First-principles data

We ran r2SCAN+rVV10 on orthorhombic BiS3Sb [Pnma] and found that its interlayer sliding barrier is 8.21 meV/Å² and its sliding energy barrier (higher value if there are two interlayer gaps) is 8.21 meV/Å².